DFT results

crystal & case & method & remark & result \\
\hline
polar orthorhombic (Pca21) HfO2 with Ce on 6.25% of the cation sites, with the dopants filling adjacent cation planes in turn, normal to the polar phase's b axis & stress-free, Hf30Ce2O64 cell, single domain, axis 1 the long one and 3 along the polarization as counted from fluorite & PBEsol & not checked against measurements & d$_{33}$ -2.6 pm/V; d$_{31}$ -2.4 pm/V; d$_{32}$ -1.9 pm/V; d$_{15}$ -2.2 pm/V; d$_{24}$ 7.7 pm/V; piezoelectric strain coefficient d33,f of a laterally clamped film, along c -4.00 pm/V \\
polar orthorhombic (Pca21) ZrO2 with Ce on 6.25% of the cation sites, with the dopants filling adjacent cation planes in turn, normal to the polar phase's b axis & stress-free, Zr30Ce2O64 cell, single domain, axis 1 the long one and 3 along the polarization as counted from fluorite & PBEsol & not checked against measurements & d$_{33}$ -3.3 pm/V; d$_{31}$ -1.9 pm/V; d$_{32}$ -3.1 pm/V; d$_{15}$ -2.7 pm/V; d$_{24}$ 9.8 pm/V; piezoelectric strain coefficient d33,f of a laterally clamped film, along c -5.00 pm/V \\
polar orthorhombic (Pca21) ZrO2 with Al on 6.25% of the cation sites and compensating vacancies on 1.56% of the O sites & stress-free, one quasi-random Zr30Al2O63 cell, single domain, axis 1 the long one and 3 along the polarization as counted from fluorite & LDA & not checked against measurements; functionals disagree widely & d$_{33}$ -5.6 pm/V; piezoelectric strain coefficient d33,f of a laterally clamped film, along c -8.21 pm/V \\
(Na, Ga)-codoped w-ZnO with Na on 8.33% and Ga on 8.33% of cation sites & cell and ions relaxed to zero stress, one Zn$_{40}$Na$_{4}$Ga$_{4}$O$_{48}$ SQS cell, single ferroelectric domain & LDA & the same calculation in r2SCAN+rVV10 missed its lab check & d$_{33}$ 14.3 pm/V; d$_{31}$ -6.6 pm/V; d$_{15}$ -13.7 pm/V; piezoelectric strain coefficient d33,f of a laterally clamped film, along c 6.98 pm/V \\
wurtzite AlN with In on 25% of the cation sites, with the dopants filling whole columns along c & stress-free, Al36In12N48 cell, single domain & r²SCAN+rVV10 & this method missed its lab check & d$_{33}$ 5.5 pm/V; d$_{31}$ -2.4 pm/V; d$_{15}$ -3.8 pm/V; piezoelectric strain coefficient d33,f of a laterally clamped film, along c 4.03 pm/V \\
wurtzite-structure Zn$_{0.67}$Mg$_{0.33}$O with 12.5% cation-site occupancy by gallium and 6.25% charge-compensating metal-site vacancies & cell and ions relaxed to zero stress, one Zn$_{23}$Mg$_{16}$Ga$_{6}$O$_{48}$ SQS cell, single ferroelectric domain & PBEsol & the same calculation in r2SCAN+rVV10 missed its lab check & d$_{33}$ 26.8 pm/V; d$_{31}$ -11.0 pm/V; d$_{15}$ -10.4 pm/V; piezoelectric strain coefficient d33,f of a laterally clamped film, along c 12.40 pm/V \\
Pb-doped polar orthorhombic HfO$_{2}$ (Pca2₁) with Pb on 6.25% of cation sites and charge-compensating vacancies on 3.12% of O sites & stress-free, one Hf$_{30}$Pb$_{2}$O$_{62}$ SQS, monodomain, 1 = long axis, 3 = polarization direction with fluorite as the nonpolar reference & PBEsol & not checked against measurements & d$_{33}$ -1.8 pm/V; d$_{31}$ -3.0 pm/V; d$_{32}$ -2.9 pm/V; d$_{15}$ -2.9 pm/V; d$_{24}$ 6.9 pm/V; piezoelectric strain coefficient d33,f of a laterally clamped film, along c -3.64 pm/V \\
La,Al-codoped polar orthorhombic (Pca2_1) ZrO$_{2}$ with La on 6.25% and Al on 6.25% of the cation sites and compensating vacancies on 3.12% of the O sites & stress-free, one Zr$_{28}$La$_{2}$Al$_{2}$O$_{62}$ SQS, monodomain, 1 = long axis, 3 = polarization direction with fluorite as the nonpolar reference & HSE06 & not checked against measurements; the polar phase is strongly distorted & d$_{33}$ -1.0 pm/V; d$_{31}$ 6.4 pm/V; d$_{32}$ -9.7 pm/V; d$_{15}$ 0.4 pm/V; d$_{24}$ 18.3 pm/V; piezoelectric strain coefficient d33,f of a laterally clamped film, along c -2.63 pm/V \\
wurtzite-structure AlN with 33.3% of its cation sites occupied by Sb & cell and ions relaxed to zero stress, one Al$_{32}$Sb$_{16}$N$_{48}$ SQS cell, single ferroelectric domain & r2SCAN & the same calculation in r2SCAN+rVV10 missed its lab check; the gap is narrow, which makes responses unsure; functionals disagree widely & d$_{33}$ 2.7 pm/V; piezoelectric strain coefficient d33,f of a laterally clamped film, along c 2.68 pm/V \\
La,Al-codoped polar orthorhombic (Pca2_1) Hf$_{0.5}$Zr$_{0.5}$O$_{2}$ with La on 3.12% and Al on 3.12% of the cation sites and compensating vacancies on 1.56% of the O sites & stress-free, one Hf$_{15}$Zr$_{15}$LaAlO$_{63}$ SQS, monodomain, 1 = long axis, 3 = polarization direction with fluorite as the nonpolar reference & r²SCAN+rVV10 & not checked against measurements & d$_{33}$ -3.3 pm/V; d$_{31}$ -1.7 pm/V; d$_{32}$ -3.2 pm/V; d$_{15}$ -2.2 pm/V; d$_{24}$ 6.0 pm/V; piezoelectric strain coefficient d33,f of a laterally clamped film, along c -4.85 pm/V \\
Dy-doped polar orthorhombic Hf$_{0.5}$Zr$_{0.5}$O$_{2}$ (Pca2₁) with Dy on 18.8% of cation sites and charge-compensating vacancies on 4.69% of O sites & stress-free, one Hf$_{13}$Zr$_{13}$Dy$_{6}$O$_{61}$ SQS, monodomain, 1 = long axis, 3 = polarization direction with fluorite as the nonpolar reference & LDA & not checked against measurements; the polar phase is strongly distorted; a more distorted form of the stress-free polar phase is lower; uncertain, as one strain is very soft; functionals disagree widely & d$_{33}$ -2.5 pm/V \\
wurtzite-structure Al$_{0.75}$Sc$_{0.25}$N with 16.7% of its cation sites occupied by La & cell and ions relaxed to zero stress, one Al$_{28}$Sc$_{12}$La$_{8}$N$_{48}$ SQS cell, single ferroelectric domain & HSE06 & the same calculation in r2SCAN+rVV10 missed its lab check & d$_{33}$ 17.4 pm/V; d$_{31}$ -7.5 pm/V; d$_{15}$ -7.4 pm/V; piezoelectric strain coefficient d33,f of a laterally clamped film, along c 9.36 pm/V \\
Sm-doped polar orthorhombic HfO$_{2}$ (Pca2₁) with Sm on 18.8% of cation sites and charge-compensating vacancies on 4.69% of O sites & stress-free, one Hf$_{26}$Sm$_{6}$O$_{61}$ SQS, monodomain, 1 = long axis, 3 = polarization direction with fluorite as the nonpolar reference & LDA & not checked against measurements; the polar phase is strongly distorted & d$_{33}$ -2.6 pm/V; d$_{31}$ 1.0 pm/V; d$_{32}$ 0.0 pm/V; d$_{15}$ 3.1 pm/V; d$_{24}$ 7.9 pm/V; piezoelectric strain coefficient d33,f of a laterally clamped film, along c -2.03 pm/V \\
wurtzite Al0.75Sc0.25N with As on 4.17% of the anion sites & stress-free, one quasi-random Al36Sc12N46As2 cell, single domain & r²SCAN+rVV10 & this method missed its lab check & d$_{33}$ 11.1 pm/V; d$_{31}$ -4.2 pm/V; d$_{15}$ -2.6 pm/V; piezoelectric strain coefficient d33,f of a laterally clamped film, along c 7.42 pm/V \\
polar orthorhombic (Pca21) Hf$_{0.5}$Zr$_{0.5}$O$_{2}$ with La on 6.25% of the cation sites and P on 6.25% of the cation sites & stress-free, one Hf$_{14}$Zr$_{14}$La$_{2}$P$_{2}$O$_{64}$ SQS, monodomain, 1 = long axis, 3 = polarization direction with fluorite as the nonpolar reference & LDA & not checked against measurements; the polar phase is strongly distorted; a more distorted form of the stress-free polar phase is lower; uncertain, as one strain is very soft; functionals disagree widely & d$_{33}$ -4.0 pm/V \\
polar orthorhombic (Pca21) Hf0.5Zr0.5O2 with Mn on 9.38% of the cation sites and compensating vacancies on 4.69% of the O sites & stress-free, one quasi-random Zr15Hf14Mn3O61 cell, single domain, axis 1 the long one and 3 along the polarization as counted from fluorite & HSE06 & not checked against measurements & d$_{33}$ -1.4 pm/V; d$_{31}$ 1.3 pm/V; d$_{32}$ -3.0 pm/V; d$_{15}$ 2.4 pm/V; d$_{24}$ 11.9 pm/V; piezoelectric strain coefficient d33,f of a laterally clamped film, along c -2.02 pm/V \\
La,Y-codoped polar orthorhombic (Pca2_1) ZrO$_{2}$ with La on 3.12% and Y on 3.12% of the cation sites and compensating vacancies on 1.56% of the O sites & stress-free, one Zr$_{30}$LaYO$_{63}$ SQS, monodomain, 1 = long axis, 3 = polarization direction with fluorite as the nonpolar reference & LDA & not checked against measurements & d$_{33}$ -4.0 pm/V; d$_{31}$ 0.2 pm/V; d$_{32}$ -3.8 pm/V; d$_{15}$ -1.6 pm/V; d$_{24}$ 8.9 pm/V; piezoelectric strain coefficient d33,f of a laterally clamped film, along c -5.25 pm/V \\
(Mg, Hf)-codoped w-AlN with Mg on 16.7% and Hf on 16.7% of cation sites & cell and ions relaxed to zero stress, one Al$_{32}$Mg$_{8}$Hf$_{8}$N$_{48}$ SQS cell, single ferroelectric domain & r2SCAN & the same calculation in r2SCAN+rVV10 missed its lab check & d$_{33}$ 15.4 pm/V; d$_{31}$ -5.5 pm/V; d$_{15}$ -2.7 pm/V; piezoelectric strain coefficient d33,f of a laterally clamped film, along c 9.74 pm/V \\
Lu-doped polar orthorhombic ZrO$_{2}$ (Pca2₁) with Lu on 12.5% of cation sites and charge-compensating vacancies on 3.12% of O sites & stress-free, one Zr$_{28}$Lu$_{4}$O$_{62}$ SQS, monodomain, 1 = long axis, 3 = polarization direction with fluorite as the nonpolar reference & r2SCAN & not checked against measurements; uncertain, as one strain is very soft; functionals disagree widely & d$_{33}$ 0.2 pm/V \\
(Sr, Ti)-codoped w-AlN with Sr on 12.5% and Ti on 12.5% of cation sites & cell and ions relaxed to zero stress, one Al$_{36}$Sr$_{6}$Ti$_{6}$N$_{48}$ SQS cell, single ferroelectric domain & r²SCAN+rVV10 & this method missed its lab check & d$_{33}$ 6.6 pm/V; d$_{31}$ -2.7 pm/V; d$_{15}$ -3.9 pm/V; piezoelectric strain coefficient d33,f of a laterally clamped film, along c 4.52 pm/V \\
wurtzite-structure Al$_{0.67}$Sc$_{0.33}$N with 6.25% cation-site occupancy by silicon and 2.08% charge-compensating metal-site vacancies & cell and ions relaxed to zero stress, one Al$_{28}$Sc$_{16}$Si$_{3}$N$_{48}$ SQS cell, single ferroelectric domain & r2SCAN & the same calculation in r2SCAN+rVV10 missed its lab check & d$_{33}$ 18.6 pm/V; d$_{31}$ -6.5 pm/V; d$_{15}$ -3.2 pm/V; piezoelectric strain coefficient d33,f of a laterally clamped film, along c 10.98 pm/V \\
wurtzite AlN with P on 8.33% of the anion sites & stress-free, Al48P4N44 cell, single domain & r2SCAN & the same calculation in r2SCAN+rVV10 missed its lab check & d$_{33}$ 5.2 pm/V; d$_{31}$ -2.0 pm/V; d$_{15}$ -2.4 pm/V; piezoelectric strain coefficient d33,f of a laterally clamped film, along c 4.18 pm/V \\
wurtzite-type Al$_{0.67}$Sc$_{0.33}$N doped with magnesium on 2.08% of the cation sites and oxygen on 2.08% of the anion sites & cell and ions relaxed to zero stress, one Al$_{31}$Sc$_{16}$MgN$_{47}$O SQS cell, single ferroelectric domain & LDA & the same calculation in r2SCAN+rVV10 missed its lab check & d$_{33}$ 39.7 pm/V; d$_{31}$ -13.9 pm/V; d$_{15}$ -2.5 pm/V; piezoelectric strain coefficient d33,f of a laterally clamped film, along c 17.23 pm/V \\
Pca2₁ HfO$_{2}$ with 9.38% Ce on the cation sites & stress-free, one Hf$_{29}$Ce$_{3}$O$_{64}$ SQS, monodomain, 1 = long axis, 3 = polarization direction with fluorite as the nonpolar reference & r2SCAN & not checked against measurements & d$_{33}$ -2.0 pm/V; d$_{31}$ -3.7 pm/V; d$_{32}$ -1.5 pm/V; d$_{15}$ -3.1 pm/V; d$_{24}$ 7.0 pm/V; piezoelectric strain coefficient d33,f of a laterally clamped film, along c -3.58 pm/V \\
Bi-doped polar orthorhombic ZrO$_{2}$ (Pca2₁) with Bi on 12.5% of cation sites and charge-compensating vacancies on 3.12% of O sites & stress-free, one Zr$_{28}$Bi$_{4}$O$_{62}$ SQS, monodomain, 1 = long axis, 3 = polarization direction with fluorite as the nonpolar reference & LDA & not checked against measurements; uncertain, as one strain is very soft & d$_{33}$ -4.0 pm/V; d$_{31}$ -0.7 pm/V; d$_{32}$ -4.0 pm/V; d$_{15}$ -4.0 pm/V; d$_{24}$ 10.4 pm/V \\
ZrO$_{2}$, polar orthorhombic Pca21 structure, O sublattice 4.69% vacant with no charge compensation & at zero stress, Zr$_{32}$O$_{61}$ supercell without domain walls, tensor axes: 1 long axis, 3 along P (P = 0 in fluorite) & r²SCAN+rVV10 & not checked against measurements & d$_{33}$ -5.8 pm/V; d$_{31}$ -1.0 pm/V; d$_{32}$ -2.8 pm/V; d$_{15}$ -2.4 pm/V; d$_{24}$ 8.0 pm/V; piezoelectric strain coefficient d33,f of a laterally clamped film, along c -7.17 pm/V \\
wurtzite ZnO with Li on 8.33% of the cation sites and Al on 8.33% of the cation sites & stress-free, one quasi-random Zn40Li4Al4O48 cell, single domain & PBEsol & the same calculation in r2SCAN+rVV10 missed its lab check & d$_{33}$ 12.3 pm/V; d$_{31}$ -6.0 pm/V; d$_{15}$ -12.6 pm/V; piezoelectric strain coefficient d33,f of a laterally clamped film, along c 6.25 pm/V \\
polar orthorhombic (Pca21) ZrO$_{2}$ with Si on 6.25% of the cation sites and Ce on 6.25% of the cation sites & stress-free, one Zr$_{28}$Si$_{2}$Ce$_{2}$O$_{64}$ SQS, monodomain, 1 = long axis, 3 = polarization direction with fluorite as the nonpolar reference & PBEsol & not checked against measurements & d$_{33}$ -3.1 pm/V; d$_{31}$ -4.3 pm/V; d$_{32}$ -3.8 pm/V; d$_{15}$ -3.4 pm/V; d$_{24}$ 27.5 pm/V; piezoelectric strain coefficient d33,f of a laterally clamped film, along c -5.36 pm/V \\
polar orthorhombic (Pca21) HfO2 with In on 12.5% of the cation sites and Ta on 12.5% of the cation sites & stress-free, one quasi-random Hf24In4Ta4O64 cell, single domain, axis 1 the long one and 3 along the polarization as counted from fluorite & LDA & not checked against measurements & d$_{33}$ -2.7 pm/V; d$_{31}$ -3.3 pm/V; d$_{32}$ -1.2 pm/V; d$_{15}$ -2.5 pm/V; d$_{24}$ 7.4 pm/V; piezoelectric strain coefficient d33,f of a laterally clamped film, along c -4.11 pm/V \\
(Ca, Zr)-codoped w-GaN with Ca on 16.7% and Zr on 16.7% of cation sites & cell and ions relaxed to zero stress, one Ga$_{32}$Ca$_{8}$Zr$_{8}$N$_{48}$ SQS cell, single ferroelectric domain & PBEsol & the same calculation in r2SCAN+rVV10 missed its lab check & d$_{33}$ 13.4 pm/V; d$_{31}$ -5.8 pm/V; d$_{15}$ -5.0 pm/V; piezoelectric strain coefficient d33,f of a laterally clamped film, along c 7.24 pm/V \\
Pca2₁ ZrO$_{2}$ with 6.25% Sn on the cation sites & stress-free, one Zr$_{30}$Sn$_{2}$O$_{64}$ SQS, monodomain, 1 = long axis, 3 = polarization direction with fluorite as the nonpolar reference & HSE06 & not checked against measurements & d$_{33}$ -2.7 pm/V; d$_{31}$ -8.9 pm/V; d$_{32}$ -2.3 pm/V; d$_{15}$ -6.5 pm/V; d$_{24}$ 6.1 pm/V; piezoelectric strain coefficient d33,f of a laterally clamped film, along c -5.00 pm/V \\
wurtzite Al$_{0.75}$Sc$_{0.25}$N in which Be replaces 6.25% of the cations and 2.08% of the N sites are left vacant for charge compensation & cell and ions relaxed to zero stress, one Al$_{33}$Sc$_{12}$Be$_{3}$N$_{47}$ SQS cell, single ferroelectric domain & PBEsol & the same calculation in r2SCAN+rVV10 missed its lab check & d$_{33}$ 16.9 pm/V; d$_{31}$ -6.3 pm/V; d$_{15}$ -3.0 pm/V; piezoelectric strain coefficient d33,f of a laterally clamped film, along c 9.97 pm/V \\